Calculated properties

K2Na3AuO4 (C2/m), neutral K self-interstitial (K_i), supercell size: 30 atoms | r2SCAN | net spin magnetic moment per cell: 1 μB | largest on-site spin moment: 0.418 μB
scheelite-type YVO4 (I41/a), Ce substituting for Y, 12.5% Ce | r2SCAN | net spin magnetic moment per cell: 1 μB | largest on-site spin moment: 0.892 μB
AlNbO4 (C2/c), neutral Nb vacancy defect (VNb), supercell size: 24 atoms | MS1 | net spin magnetic moment per cell: 5 μB | largest on-site spin moment: 0.819 μB
kyanite (Al2SiO5), Cd replacing Al (CdAl) (site 2 of 4), substitution level 1/8 | SCAN | net spin magnetic moment per cell: 1 μB | largest on-site spin moment: 0.400 μB
VNbMo2O10 (P4mm), neutral H interstitial defect (H_i), supercell size: 28 atoms | HSE03 | net spin magnetic moment per cell: 1 μB | largest on-site spin moment: 0.742 μB
α-TeO2 (P41212), Mo replacing Te (MoTe), x_Mo = 12.5% | PBEsol | net spin magnetic moment per cell: 2 μB
ilmenite-type NiTiO3, Hf replacing Ni (HfNi), substitution level 1/8 | r2SCAN (remark: not the ground state) | net spin magnetic moment per cell: 12 μB | largest on-site spin moment: 1.604 μB
geikielite (MgTiO3) (R-3), Y substituting for Ti, 1 in 8 | PBEsol | net spin magnetic moment per cell: 1 μB | largest on-site spin moment: 0.111 μB
VTaO4 (I41md), neutral Ta vacancy, 36-atom cell | AK13 | net spin magnetic moment per cell: 7 μB | largest on-site spin moment: 1.922 μB
In2PSb (P3m1), neutral In antisite on the P site (InP) (site 2 of 3), supercell size: 36 atoms | r2SCAN+D3(BJ) (remark: doubtful: the moment doesn't fit the electron count, so bands are partly filled on this k-mesh) | net spin magnetic moment per cell: 1.197 μB | largest on-site spin moment: 0.143 μB
Ga3AlNP3 (P3m1), Zn replacing Ga (ZnGa) (next to 1 N), substitution level 1/12 | PBEsol+D3(BJ) (remark: doubtful: the moment doesn't fit the electron count, so bands are partly filled on this k-mesh) | net spin magnetic moment per cell: 0.571 μB | largest on-site spin moment: 0.052 μB
AgSeF5 (Cc), O replacing F (OF) (site 5 of 5), substitution level 1/20 | PBEsol (remark: doubtful) | net spin magnetic moment per cell: 0.334 μB | largest on-site spin moment: 0.145 μB
SnSb2Te4 (R-3m), Mo substituting for Sb, 1 in 8 | HLE16 | net spin magnetic moment per cell: 2.994 μB | largest on-site spin moment: 3.110 μB
Ta2O5 (Cmmm), Pd replacing Ta (PdTa), x_Pd = 25% | DD-r2SCANH | net spin magnetic moment per cell: 1 μB | largest on-site spin moment: 0.333 μB
rhombohedral graphite (C) (R-3m), substitutional P dopant (PC), substitution level 1/50 | HSE06 (remark: doubtful) | net spin magnetic moment per cell: 0.000 μB | largest on-site spin moment: 0.000 μB
Co2Pd3Ni (Cm), Ga replacing Ni (GaNi), substitution level 1/6 | HSE06 (remark: doubtful: the cells may be in different spin or electronic states, so their differences needn't come from the stated change) | net spin magnetic moment per cell: 37.09 μB | largest on-site spin moment: 2.471 μB
MgSnZn2O4 (Pmm2), neutral Sn vacancy, 32-atom cell | rev-vdW-DF2 (remark: doubtful) | net spin magnetic moment per cell: 0.435 μB | largest on-site spin moment: 0.062 μB
BaLa2ZnS5 (I4/mcm), Hf substituting for La, 1 in 8 | vdW-DF2 (remark: doubtful: the moment doesn't fit the electron count, so bands are partly filled on this k-mesh) | net spin magnetic moment per cell: 0.766 μB | largest on-site spin moment: 0.282 μB
Sn7Ge9 (P3m1), neutral Ge vacancy (site 3 of 9), 48-atom cell | r2SCAN (remark: doubtful: the moment doesn't fit the electron count, so bands are partly filled on this k-mesh) | net spin magnetic moment per cell: 0.667 μB | largest on-site spin moment: 0.085 μB
GdAlO3 perovskite, Sn replacing Al (SnAl), substitution level 1/8 | PBEsol | net spin magnetic moment per cell: 55 μB | largest on-site spin moment: 6.769 μB
In2GaAl3N6 (Pm), Si replacing N (SiN) (site 2 of 6), x_Si = 8.33% | HSE06 (remark: doubtful) | net spin magnetic moment per cell: 0.000 μB | largest on-site spin moment: 0.000 μB
orthorhombic CsPbCl3 (Pnma), Al substituting for Pb, 25% Al | PBEsol+D3(BJ) (remark: doubtful) | net spin magnetic moment per cell: 0.333 μB | largest on-site spin moment: 0.054 μB
K6Fe2O5 (Cm), neutral K vacancy defect (VK) (4-fold site), supercell size: 26 atoms | PBEsol+SOC | net spin magnetic moment per cell: 0.998 μB | largest on-site spin moment: 3.269 μB | maximum absolute local orbital moment: 0.075 μB
Pb8SSe6Te (Cmmm), Sb replacing Se (SbSe) (site 2 of 2), substitution level 1/12 | HSE06 (remark: doubtful) | net spin magnetic moment per cell: 0.250 μB | largest on-site spin moment: 0.083 μB